Calculated properties

[r2SCAN] Te₀.₁₆₇Si₂.₈₃₃N₄ (P6₃/m, no. 176), chemically disordered alloy: enthalpy of mixing = 74.4 meV per atom, alloy interaction parameter = 3.310 eV per shared site, D_calc = 3.48 g/cm³, (V − V_Vegard)/V_Vegard = -0.3 %
[r2SCAN] Zn₀.₆₂₅Cd₀.₃₇₅GeP₂ (I4̄2d, no. 122), chemically disordered alloy: enthalpy of mixing = 11.1 meV per atom, alloy interaction parameter = 0.189 eV per shared site, D_calc = 4.33 g/cm³, (V − V_Vegard)/V_Vegard = 0.1 %
[r2SCAN] GaAs₀.₁₀₉P₀.₈₉₁ (F4̄3m, no. 216), chemically disordered alloy: enthalpy of mixing = 2.4 meV per atom, alloy interaction parameter = 0.050 eV per shared site, D_calc = 4.27 g/cm³, (V − V_Vegard)/V_Vegard = 0.0 %
[r2SCAN] Ag₀.₈₇₅Cu₀.₁₂₅GaSe₂ (I4̄2d, no. 122), chemically disordered alloy: enthalpy of mixing = 4.7 meV per atom, alloy interaction parameter = 0.171 eV per shared site, D_calc = 5.60 g/cm³, (V − V_Vegard)/V_Vegard = -0.1 %
[r2SCAN] SrZr0.25Sn0.75O3 (I4/mcm), random alloy (remark: The cell didn't keep the structure that is given, since the atoms of one kind of site moved 0.32 Å together, so its values are those of a distorted form): enthalpy of mixing = -10.6 meV per atom, alloy interaction parameter = -0.284 eV per shared site, D_calc = 6.12 g/cm³, (V − V_Vegard)/V_Vegard = 0.2 %
[r2SCAN] Dy₁.₅Lu₀.₅O₃ (Ia3̄, no. 206), chemically disordered alloy: enthalpy of mixing = 2.0 meV per atom, alloy interaction parameter = 0.027 eV per shared site, D_calc = 8.61 g/cm³, (V − V_Vegard)/V_Vegard = 0.0 %
[r²SCAN+U] Ca₀.₆₆₇Ni₀.₃₃₃Nb₂O₆ (Pbcn, no. 60), chemically disordered alloy: enthalpy of mixing = 14.4 meV per atom, alloy interaction parameter = 0.581 eV per shared site, total spin moment per atom = 0.07 μB per atom, D_calc = 4.97 g/cm³, (V − V_Vegard)/V_Vegard = 0.7 %
[r2SCAN] Hf₀.₅Ti₀.₅B₂ (P6/mmm, no. 191), chemically disordered alloy: enthalpy of mixing = 25.3 meV per atom, alloy interaction parameter = 0.304 eV per shared site, D_calc = 8.07 g/cm³, (V − V_Vegard)/V_Vegard = 0.7 %
[r2SCAN] CaCu₀.₇₅Au₀.₂₅In₂ (Cmcm, no. 63), chemically disordered alloy: enthalpy of mixing = 2.5 meV per atom, alloy interaction parameter = 0.053 eV per shared site, D_calc = 6.76 g/cm³, (V − V_Vegard)/V_Vegard = 0.1 %
[r²SCAN+rVV10] MoTe₀.₇₃₃Se₁.₂₆₇ (P6₃/mmc, no. 194), chemically disordered alloy: enthalpy of mixing = 15.1 meV per atom, alloy interaction parameter = 0.097 eV per shared site, D_calc = 7.06 g/cm³, (V − V_Vegard)/V_Vegard = 1.4 %
[r²SCAN+rVV10] Ti₀.₁₄₃Pt₀.₈₅₇Se₂ (P3̄m1, no. 164), chemically disordered alloy: enthalpy of mixing = 23.5 meV per atom, alloy interaction parameter = 0.577 eV per shared site, D_calc = 8.40 g/cm³, (V − V_Vegard)/V_Vegard = 2.6 %
[r²SCAN+U] CaV0.25Al1.75O4 (Pnma), random alloy: enthalpy of mixing = 6.9 meV per atom, alloy interaction parameter = 0.220 eV per shared site, D_calc = 4.07 g/cm³, (V − V_Vegard)/V_Vegard = 0.1 %
[r²SCAN+rVV10] Cu₂ZnSi₀.₂₅Ge₀.₇₅Te₄ (I4̄2m, no. 121), chemically disordered alloy: enthalpy of mixing = 0.2 meV per atom, alloy interaction parameter = 0.010 eV per shared site, D_calc = 5.96 g/cm³, (V − V_Vegard)/V_Vegard = 0.0 %
[r²SCAN+rVV10] Sb1.25Bi0.75Se3 (Pnma), random alloy: enthalpy of mixing = -0.2 meV per atom, alloy interaction parameter = -0.002 eV per shared site, D_calc = 6.45 g/cm³, (V − V_Vegard)/V_Vegard = 0.3 %
[r2SCAN] AgCuCdGeS₄ (Pmn2₁, no. 31), chemically disordered alloy: enthalpy of mixing = 9.7 meV per atom, alloy interaction parameter = 0.155 eV per shared site, D_calc = 4.72 g/cm³, (V − V_Vegard)/V_Vegard = -0.2 %
[r2SCAN] GdAl0.625Sc0.375O3 (Pnma), random alloy: enthalpy of mixing = 26.8 meV per atom, alloy interaction parameter = 0.571 eV per shared site, total spin moment per atom = 0.00 μB per atom, D_calc = 7.08 g/cm³, (V − V_Vegard)/V_Vegard = 0.7 %